Within transition-state theory on rev-vdW-DF2//r2SCAN+rVV10 (no better than guessing on published processes), the initial uptake of MoCl5 with no inhibitor on bare Mo(110) versus α-cristobalite SiO2(101) with 4.9 OCH3 per nm² (precursor at 10 Pa) (remark: this method missed its lab check on sticking probabilities; first steps on ideal surfaces, not a film's selectivity; the limits are for a further step that takes 1 s or no time; this approach missed its lab check on selectivity; uptake on Mo(110) may be too high; uptake on methoxylated cristobalite may be too low) is found to have a lower limit of log10 of the uptake rate on Mo(110) over that on methoxylated cristobalite (250 °C) of 12.7, a lower limit of log10 of the uptake rate on Mo(110) over that on methoxylated cristobalite (400 °C) of 11.2, a lower limit of log10 of the uptake rate on Mo(110) over that on methoxylated cristobalite (550 °C) of 10.2, a upper limit of log10 of the uptake rate on Mo(110) over that on methoxylated cristobalite (250 °C) of 31.8, a upper limit of log10 of the uptake rate on Mo(110) over that on methoxylated cristobalite (400 °C) of 29.0 and a upper limit of log10 of the uptake rate on Mo(110) over that on methoxylated cristobalite (550 °C) of 27.2.